Simulation summary

Within r²SCAN+rVV10, the C_i defect in ordered AlSb0.75As0.25 (space group P-43m) (atomically ordered alloy) is found to have a Bader charge of the C atom (defect charge +1) of -1.83 e, a Bader charge of the C atom (defect charge 0) of -2.00 e, a Bader charge of the C atom (defect charge -1) of -2.34 e and a Bader charge of the C atom (defect charge -2) of -2.39 e. Within r²SCAN+rVV10, C on S's site in stibnite Sb2S3 (space group Pnma) (on the 4c site with 3 Sb neighbours at a mean 2.72 Å) is found to have a Bader charge of the C atom (defect charge +6) of -1.02 e, a Bader charge of the C atom (defect charge +2) of -0.77 e and a Bader charge of the C atom (defect charge -2) of -1.44 e.